Simulation summary

When Na2MgSiSe4 in I-42m is calculated with HSE06, the computed band gap is 3.12 eV.

When MgPb3S2Se2 in R-3m is calculated with r²SCAN, the formation energy is -0.86 eV/atom.

We ran PET-OMAD-S+D3(BJ) (machine-learned potential) on Sc2InGa3N6 in P-3m1 and found that its formation energy is -0.85 eV/atom.

When Hf2TiN2 in R-3m is calculated with WC (remark: doubtful: the average over energy may be far from the value at the Fermi level itself, and can even change the other way), the density of states within about 0.2 eV of the Fermi level is 0.506 states/eV per atom.

We ran LDA on Al2AsSb in I-42d and found that its elastic constant C33 is 98.32 GPa, its elastic constant C44 is 47.47 GPa, its Poisson's ratio (Hill average) is 0.260, its Vickers hardness (empirical estimate) is 5.581 GPa, its longitudinal speed of sound in a polycrystal is 5.249 km/s and its transverse speed of sound in a polycrystal is 2.991 km/s.

When PbK2GeBr6 in R3 (under an applied pressure of 1.5 GPa) is calculated with r²SCAN (remark: without LO-TO splitting), the highest zone-center phonon frequency is 165 cm-1.

When HfSeH2 in I4mm is calculated with GLLB-SC, the hole mass (harmonic mean over directions) is 0.280 m_e.

We ran HSEsol on strontium diazenide in C2/c (remark: without LO-TO splitting) and found that its highest zone-center phonon frequency is 1684 cm-1.

We ran PET-OMat-S (machine-learned potential) on AlIn2NAs2 in I-4m2 (remark: without LO-TO splitting) and found that its highest zone-center phonon frequency is 405 cm-1.

We ran PET-MAD-S 1.6 (machine-learned potential) on InCdGaF6 in P312 (+2.4% biaxial strain in the (0001) plane) and found that its volume is 17.3 Å³/atom.

We ran PET-OMat-S (machine-learned potential) on Pb2Cs2I2Cl3Br in Amm2 (+3.6% shear deformation between [100] and [001]) (remark: without LO-TO splitting) and found that its highest zone-center phonon frequency is 205 cm-1.

When VCaO2H in P4/mmm is calculated with PBEsol+DMFT (remark: not the ground state), the largest lasting moment of a d shell in the paramagnet is 1.582 μB, the largest instantaneous moment of a d shell is 2.122 μB and the mass enhancement of the quasiparticles is 4.487.